Crystal & Space group & Functional & Result \\
\hline
CuPt-ordered InGaP2 & R3m & HSE06, of the electrons alone, at long wavelengths & optical birefringence 0.010; refractive index 3.023 \\
(011̄2) stillwellite-type AsBBaO₅ surface & - & r2SCAN meta-GGA & E_surf 0.70 J/m² \\